- valentinite (diantimony trioxide): HSE E_f -1.3 eV per atom; vs measured: formation enthalpy -165.4 kcal/mol (orthorhombic)
- AsPSe3 [P3]: r²SCAN E_f 0.0 eV per atom